Computed values

Within r²SCAN with half a core hole, the mean spectrum of 8 random O atoms in amorphous InGaZnO4 (cooled at 270 K/ps) (defect-free, quenched sample 5, 1 eV broadening, energy scale calibrated to ZnO's measured peak) (remark: not checked against measurements; a learned potential made the glass) is found to have an O K-edge absorption intensity at the top of peak 1 of 2 (as a cross section) of 1.08 Mb and a cross section at the 2nd of 2 maxima in the O K-edge NEXAFS of 0.82 Mb.